## copper in Fm-3m, substitutional Ru-P pair (both on Cu sites), supercell with 108 lattice sites
PBEsol on rescaled r²SCAN geometries results
remark: the same calculation in r2SCAN missed its lab check on indium's pairs in Cu and Ag
E_b of the most stable configuration found (E_b > 0 for attraction): 0.374 eV